Q: What does rev-vdW-DF2 give for the band of the Si-H stretch of SiH3 bonded to Si (2 modes per cell) at the reacting site after the step Si2H6(g) → Si2H5* + H* (at two bonded surface atoms (bare Ge and bare Ge)) on otherwise H-covered Si(110) (1.3 nm² cell) (remark: not checked against measurements; the product may have lower forms)?
A: The infrared intensity per cell for polarization perpendicular to the surface is 69 km/mol.

Task: estimate the transition-state theory on r2SCAN+rVV10 result for the reaction Mo(NtBu)2(NMe2)2 → Mo(NtBu)(NMe2)2* + NtBu* (Mo(NtBu)2(NMe2)2 = bis(tert-butylimido)bis(dimethylamido)molybdenum) at a full inhibitor layer of ethanol (bound by EtOH → C2H5O* + ½ H2; 6.7 per nm²), less one molecule per cell, on clean tungsten (110) surface (1.48 nm² supercell, gas pressure 10 Pa) (remark: not checked against measurements; from a constrained structure, not a true saddle; its electronic state is in doubt; the reference layer relaxed to a lower form; with estimated vibrations).
Answer: lg(A/s⁻¹) for the forward reaction of the adsorbed reactant, T = 250 °C 9.2 and common logarithm of the forward reaction rate coefficient (per second, from the adsorbed state) at 250 °C -47.5

Q: What does rev-vdW-DF2 give for COOH adsorbed on O-precovered Mo(110) with 10.7 O atoms per nm² (in-plane cell area 1.12 nm²) (remark: the layer has a lower arrangement that the search missed)?
A: The net QTAIM charge on the adsorbate is -0.74 e, the adsorbate-induced work function change is 0.02 eV and the wavenumber of the stiffest harmonic adsorbate mode is 3452 1/cm.

Task: estimate the HSE06+D3(BJ)//r2SCAN+rVV10 result for Cu_2 cluster on low-cristobalite SiO₂(101) with 4.9 single silanol groups per square nanometre (most stable structure located, not reacted with the substrate) (remark: the same calculation in r2SCAN+rVV10 missed its lab check).
Answer: Eb/n relative to isolated adatoms (positive = attractive) 1.12 eV, E_detach (one atom to an isolated adatom) 2.23 eV and average energy per atom needed to remove all atoms of the cluster from the surface to vacuum as free atoms 1.53 eV

Q: What does PBEsol (partly with r2SCAN force constants) give for cubic GaSb (remark: the host's gap nearly or wholly closes in this functional)?
A: The maximum phonon frequency is 6.89 THz, the slow S-wave velocity VS2 averaged over propagation directions is 2.16 km s⁻¹, the directionally averaged fast transverse sound velocity is 2.46 km s⁻¹ and the longitudinal speed of sound vL averaged over all directions is 4.11 km s⁻¹.

Q: What does HSE06 on r2SCAN geometries give for an O atom (bonded to 3 Ga at 1.83 to 2.11 Å) in amorphous form of Ga₂O₃ (undefected host, quenched structure no. 1) (remark: such values missed their lab check; a learned potential made the glass)?
A: The ¹⁷O C_Q is 5.16 MHz.

Task: estimate the B2GP-PLYP-D3(BJ)//ωB97X-D3(BJ) result for gaseous Rh(CO)(CNMe) (name: carbonyl(methyl isocyanide)rhodium) (remark: not checked against measurements).
Answer: vertical ionization potential 7.05 eV, vertical electron affinity EA_v 1.09 eV, EA_ad 1.88 eV and VDE of the anion 2.69 eV

Task: estimate the rev-vdW-DF2 result for an ordered monolayer of the thiol C18H38S (R-SH → RS* + H*, R = octadecyl, H* on a surface anion) on bare (001) surface of the monoclinic polymorph of WO₃ (1.84 molecules/nm², 1 per cell) (remark: this kind of calculation missed its lab check; such changes were mostly too negative; protons moved, so the layer isn't quite the equation's product).
Answer: work function change upon coating (vacuum level shift, no band bending) -1.20 eV

Q: What does LAK on r2SCAN geometries give for an In atom (bonded to 5 O at 2.02 to 2.31 Å) in amorphous In-Ga-Zn-O (In:Ga:Zn = 3:1:2) (undefected host, quenched structure no. 3) (remark: such values missed their lab check, which had only other elements; a learned potential made the glass)?
A: The QCC C_Q for In-115 is -129 MHz.

Q: What does r2SCAN+SOC give for α-Al₃Y (r2SCAN lattice parameters and atomic positions)?
A: The average Fermi velocity is 7.09 ×10⁵ m/s.

Task: estimate the ωB97M-V//r2SCAN+rVV10 result for the ligand transfer F* + TiCl4 → Cl* + TiFCl3, which hands Cl to a top Zn atom (originally bonded to 4 F and 1 O; already with 1 Cl in place of as many F) on F-terminated wurtzite ZnO(101̄0) with 11.9 F/nm² (surface area of 1.34 nm² per cell) (remark: not checked against measurements; the surface is metastable, as it has a lower form).
Answer: adsorption energy before reaction (negative if bound) -0.69 eV, E_rxn, isolated reactants to isolated products -0.68 eV, reaction energy to the adsorbed products, referenced to the separated reactants, excluding desorption -1.52 eV and E_des(product) 0.84 eV

Q: What does HSE06 on r2SCAN geometries give for Ta-substituted InGaZnO₄ (R3m, 25% of the In sublattice, 3.1×10²¹ cm⁻³) (Ga/Zn layer-ordered crystal, periodic neutral dopants, pristine r2SCAN cell, no SOC) (remark: not checked against measurements)?
A: The tantalum character of the conduction band edge is 12 % and the Ec(minority spin) − Ec(majority spin) is 0.170 eV.